DFT results

formula & space group & system & method & result \\
\hline
Hf₂ZrN₂ & R3m, rhombohedral & 10 GPa & HSE12 & density of states within about 0.2 eV of the Fermi level 0.189 states/eV per atom \\
Au₄AgAl & C2/m, monoclinic & in the unit cell of Au₄AgSn & LDA & density of states within about 0.2 eV of the Fermi level 0.332 states/eV per atom \\
In₃Ag₂Co₂Sb₃ & P3m1, trigonal & -2.4% strain applied along the [11̄00] axis & r²SCAN & density of states within about 0.2 eV of the Fermi level 0.495 states/eV per atom; energy relative to the unstrained cell 2.214 meV/atom; uniaxial stress, positive in tension -1.458 GPa \\
Ru₃RhAl₄ & Cmmm, orthorhombic & - & WC & density of states within about 0.2 eV of the Fermi level 0.635 states/eV per atom \\
HfTi2Cr2N5 & R3m & +2.4% biaxial strain in the (0001) plane, other dimensions held & GGA-PBEsol & density of states within about 0.2 eV of the Fermi level 0.358 states/eV per atom; spin polarisation near the Fermi level -5.35 %; largest spin moment on one atom 2.329 μB; energy relative to the unstrained cell 20.86 meV/atom; mean in-plane stress, positive in tension 14.32 GPa \\
Fe₂Se₃ & R3̄, rhombohedral & - & PBEsol+SOC & density of states within about 0.2 eV of the Fermi level 1.113 states/eV per atom; largest spin moment on one atom 1.473 μB; largest orbital moment on one atom, in size 0.091 μB \\
CuPt2AgAl4 & Cmmm & on the lattice of CuPt2NiAl4 & GGA-PBEsol & density of states within about 0.2 eV of the Fermi level 0.232 states/eV per atom \\
Rh₇Zn & Fm3̄m, cubic & - & r²SCAN & density of states within about 0.2 eV of the Fermi level 0.942 states/eV per atom; shear modulus (Hill average) 138.8 GPa; Young's modulus (Hill average) 353.3 GPa; elastic constant C11 386.4 GPa; elastic constant C12 195.5 GPa; elastic constant C44 178.3 GPa \\
V₂Os & P3̄m1, trigonal & - & HSE & density of states within about 0.2 eV of the Fermi level 0.371 states/eV per atom; mean Fermi velocity 6.972 10⁵ m/s \\
Ti₂S₂SeTe & Pm, monoclinic & - & r2SCAN+rVV10 & density of states within about 0.2 eV of the Fermi level 0.580 states/eV per atom \\
Pd₂Zn₃ & P3̄m1, trigonal & biaxially strained by +3% in the (0001) plane & r²SCAN & density of states within about 0.2 eV of the Fermi level 0.342 states/eV per atom; energy relative to the unstrained cell 16.26 meV/atom; mean in-plane stress, positive in tension 5.550 GPa \\
V₅Pd₂ & I4/mmm, tetragonal & in the unit cell of Ta₅Pd₂ & r²SCAN & density of states within about 0.2 eV of the Fermi level 1.211 states/eV per atom \\